We ran HSE06-D3(BJ)//r²SCAN+rVV10 on the reaction Al* + F* + C2H6(g) → Al(C2H5)* + HF(g) at a top Al atom (originally bonded to 5 F) on α-AlF3(11-20) surface (cell area 1.39 nm²) (remark: not checked against measurements) and found that its energy of reaction for ligand uptake is 1.74 eV.

We ran r²SCAN+rVV10 on the reaction GaBr2* + F* + HBr(g) → GaBr3* + HF(g) at a top Ga atom (originally bonded to 6 F) on six-coordinated surface site of GaF3(01-12) (cell area 2.01 nm²) (remark: not checked against measurements; a state may be metastable) and found that its energy of reaction for ligand uptake is 0.72 eV.

We ran RPBE//r²SCAN+rVV10 on the reaction Sn(OiPr)* + iPrOH(g) → Sn(OiPr)2* + H* (on O) at a top Sn atom (originally bonded to 5 O) on bare rutile-phase SnO2(110) slab (cell area 1.29 nm²) (remark: not checked against measurements; a state may be metastable; sensitive to the slab's thickness) and found that its energy of reaction for ligand uptake is 0.49 eV.

When the reaction Mg* + dmpe(g) → Mg(dmpe)* (dmpe = 1,2-bis(dimethylphosphino)ethane) at a top Mg atom (originally bonded to 5 Cl) on (10-14)-oriented MgCl2 surface (cell area 1.56 nm²) is calculated with r²SCAN+rVV10 (remark: not checked against measurements), the energy of reaction for ligand uptake is -1.85 eV.

When the reaction ZrH* + F* + SiH4(g) → ZrH2* + SiH3F(g) at a top Zr atom (originally bonded to 6 F; already out on the surface, 6.4 Å from its lattice site) on fluorinated monoclinic ZrO2(-111), with 18.0 F per nm² (in a rebuilt form of the surface, 1.33 nm² cell) is calculated with ωB97M-V//r²SCAN+rVV10 (remark: not checked against measurements; includes a rearrangement of the surface; the surface has many rebuilt forms, and lower ones may exist; the surface is metastable, as it has a lower form), the energy of reaction for ligand uptake is 0.78 eV.

When the reaction ZnBr* + F* + SiBr4(g) → ZnBr2* + SiFBr3(g) at the added Zn atom (originally bonded to 5 F) on ZnF2(110) with one added ZnF2 unit (1.65 nm² cell) is calculated with rev-vdW-DF2//r²SCAN+rVV10 (remark: not checked against measurements), the energy of reaction for ligand uptake is -0.93 eV.

We ran HSE06-D3(BJ)//r²SCAN+rVV10 on the reaction Al(CH3COO)2* + F* + CH3COOH(g) → Al(CH3COO)3* + HF(g) at a top Al atom (originally bonded to 3 F and 3 O) on fluorinated α-Al2O3(0001) with 10.2 F/nm² (reconstructed surface, 1.37 nm² cell) (remark: not checked against measurements; the surface has many rebuilt forms, and lower ones may exist) and found that its energy of reaction for ligand uptake is 0.13 eV.

When the reaction Fe(acac)2* + F* + Sn(acac)2(g) → Fe(acac)3* + SnF(acac)(g) at a top Fe atom (originally bonded to 5 F) on FeF3(01-12) surface at its five-coordinated site (cell area 1.33 nm²) is calculated with r²SCAN+rVV10 (remark: not checked against measurements; a state may be metastable; crowded by its periodic images), the energy of reaction for ligand uptake is 0.73 eV.